DFT results

According to DFT-PBEsol, orthorhombic SnSi3CGe3 in Amm2 has a bulk modulus B0 of 76 GPa.
According to SCAN, tetragonal titanium orthosilicate in I41md (remark: doubtful: it includes the strain energy of another functional's geometry) has a TiO2–SiO2 mixing energy (P42/mnm endmembers as reference) of 86.77 meV per atom.
At the DFT-r2SCAN level, Se replacing S in tetragonal CuIn2AsS2 in I-4m2 (site fraction 1/10) shows a lattice parameter a of 4.110 Å, a lattice parameter c of 16.89 Å, a ⟨dNN⟩ (dopant site, 4-fold coordination) of 2.556 Å and a change in cell volume per atom of 0.953 %.
According to HSEsol, a (010) slab of orthorhombic Ba2HfOS3 in Immm (slab thickness = 12.4 Å) has an ionization energy of 4.79 eV.
According to rVV10, a sheet of WMoSSe3 in Pmc21 (2 layers) (remark: doubtful) has an electron affinity of 4.45 eV.
According to rVV10, a 2D form of monoclinic WMoS2Te2 in Pm (3L) (remark: doubtful) has an electron affinity of 4.98 eV.
At the DFT-r2SCAN level, Au3Cu8 in C2/m shows a density of electronic states g(E) within roughly 0.4 eV on either side of the Fermi level of 0.284 states/eV per atom.
According to DFT-HSE06, W4B3 in C2/m has a density of electronic states g(E) within roughly 0.2 eV on either side of the Fermi level of 0.373 states/eV per atom.
According to TASK, hexagonal Fe6SiSnGe in P-6 has a computed VBM–CBM gap of 0.00 eV.
At the HSE06@PBE level, Ga4AlAs5 in Imm2 shows a computed min. direct gap of 1.484 eV. When Al0.2Ga0.8As (alloy, F-43m) is measured, the band gap is 1.7 eV (film, host layers of quantum well solar cell).
At the DFT-PBEsol level, FePt5Ni6 in Immm shows a net spin moment of 0.70 μ_B/atom.
According to MS-B86bl, a neutral interstitial H atom in tetragonal cadmium gallium oxide in P-42m (28-atom supercell, elemental reference states) (remark: doubtful: it includes the strain energy of another functional's geometry) has an E_form of 0.53 eV.
At the DFT (LDA) level, monoclinic Si2AsNO in P21 shows a formation enthalpy of -1.23 eV atom⁻¹.
According to DFT-r2SCAN, a neutral S vacancy (site 2 of 2) in Ta6CoC3S6 in C2/m (32-atom cell) has an average outward relaxation of the first-neighbor shell around the defect of 0.073 Å and a maximum host-atom displacement of 0.108 Å.
According to DFT-r2SCAN, the (11-20) surface of CrTiSiN in R3m (5.8 Å film) has an electron work function of 3.55 eV.
At the DFT-PBEsol level, tetragonal Sr2Ir2GaGe in P4mm shows a density of electronic states g(E) within roughly 0.4 eV on either side of the Fermi level of 0.491 states/eV per atom.
At the vdW-DF-cx level, neutral P on the Al site (next to 4 P) in tetragonal Al5NP4 in I-4 (30-atom supercell, elemental reference states) (remark: doubtful: it includes the strain energy of another functional's geometry) shows an E_form of 2.86 eV.
At the optPBE-vdW level, cubic IrCoCuAl in F-43m shows a density of electronic states g(E) within roughly 0.2 eV on either side of the Fermi level of 1.088 states/eV per atom, a mean Fermi velocity ⟨vF⟩ of 2.684 10⁵ m/s, a degree of spin polarisation around EF of -60.49 % and a largest on-site spin moment of 0.876 Bohr magnetons.
According to DFT-PBEsol, Si replacing P (4-fold site) in rhombohedral RbZn4P3 in R-3m (site fraction 1/12) (remark: doubtful: the moment doesn't fit the electron count, so bands are partly filled on this k-mesh) has a computed HOMO-LUMO energy gap ΔEHL of 0.000 eV.
According to r2SCAN+D3(BJ)+SOC, neutral Au on the Pd site in rhombohedral Pd3AuP8 in R-3 (24-atom supercell, elemental reference states) (remark: doubtful: it includes the strain energy of another functional's geometry) has an E_form of 1.37 eV.
According to HSEsol, Nb replacing vanadium in hexagonal V2GaC in P63/mmc (site fraction 1/16) has a density of electronic states g(E) within roughly 0.4 eV on either side of the Fermi level of 0.390 states/eV per atom.
At the DFT-PBEsol level, a neutral Sc-site vacancy in tetragonal ScAl2Si in I-4m2 (36-atom supercell) shows a density of electronic states g(E) within roughly 0.4 eV on either side of the Fermi level of 0.372 states/eV per atom.
At the HSEsol level, Bi replacing Te (site 2 of 3) in triclinic Zr2Ti2Se5Te3 in P1 (site fraction 1/9) shows a density of electronic states g(E) within roughly 0.4 eV on either side of the Fermi level of 0.284 states/eV per atom.
At the DFT-r2SCAN level, rhombohedral Ba4Sr3CaTe8 in R-3m shows a formation enthalpy of -2.05 eV atom⁻¹.
According to rVV10, FeTa2S6 in Cm has an electron effective mass of 1.33 m₀.
At the DFT-PBEsol level, a neutral O-site vacancy (site 3 of 3) in triclinic Ti4CO5 in P-1 (30-atom supercell, elemental reference states) shows an E_form of 5.19 eV.
At the TM level, MgZnV2O6 in Amm2 shows a net spin moment of 0.20 μ_B/atom.
At the DFT-PBEsol level, monoclinic InSc2AlO6 in Cm shows a mh* (harmonic average over directions) of 3.144 m₀.
At the DFT-r2SCAN level, a substitutional Ti impurity (16-fold site) in hexagonal elemental tantalum in P63/mmc (site fraction 1/36) shows a lattice parameter a of 5.445 Å, a lattice parameter c of 8.670 Å, a ⟨dNN⟩ (dopant site, 16-fold coordination) of 3.200 Å and a change in cell volume per atom of -0.013 %.
According to r2SCAN+rVV10, a neutral Si-on-Pt antisite in Nb2PtSi2 in P4/mbm (30-atom cell, from the pure elements) (remark: doubtful: it includes the strain energy of another functional's geometry) has an E_form of 2.31 eV.
At the MS1 level, tetragonal ScNbPd6 in P4/mmm shows a density of electronic states g(E) within roughly 0.4 eV on either side of the Fermi level of 0.400 states/eV per atom.
According to DFT-r2SCAN, monoclinic Mg7CuSi4 in Pm (two widely spaced dopants) has a density of electronic states g(E) within roughly 0.4 eV on either side of the Fermi level of 0.249 states/eV per atom.